Q: What does r²SCAN give for an H atom (of a hydroxyl; nearest O at 0.969 and 2.08 Å; its O has Ga at 1.97 Å (which has 4 O), In at 2.19 Å (6 O)) at interstitial H (charge -1; as a hydroxyl; nearest metals Ga at 2.4 Å, Ga at 2.5 Å, Zn at 2.5 Å, Ga at 2.8 Å and In at 2.8 Å) in amorphous InGaZnO4 (cooled at 3 K/ps) (remark: such values missed their lab check, which had only other elements; a learned potential made the glass; the structure isn't a minimum in HSE06; metals trap two of the electrons, and in HSE06 such forms are almost never as stable as charge +1; includes a lasting rearrangement of the glass)?
A: The nuclear quadrupole coupling constant C_Q of ²H is 0.282 MHz and the asymmetry parameter η of the electric field gradient tensor is 0.04.